Simulation summary

When SrAg2Si2 (space group I4/mmm) (+3% biaxial strain in the (001) plane, other dimensions held) is calculated with PBE+D3, the electronic density of states near the Fermi level (within about 0.2 eV) is 0.309 states/eV per atom, the E_strain is 15.86 meV atom⁻¹ and the average in-plane stress (tensile positive) is 3.978 GPa.
We ran revTPSS on MnP-type NiSi (space group Pnma) (at 1.5 GPa) and found that its electronic density of states near the Fermi level (within about 0.2 eV) is 0.251 states/eV per atom.